Simulation summary

CH$_3$C(O)$_2$CHC(CH$_2$)O on the (100) surface of rhodium by rev-vdW-DF2 => shortest bond from adsorbate C to surface Rh 2.09 Å, shortest bond from adsorbate O to surface Rh 1.98 Å, longest C-C bond length within the adsorbate 1.54 Å, longest C-O bond length within the adsorbate 1.46 Å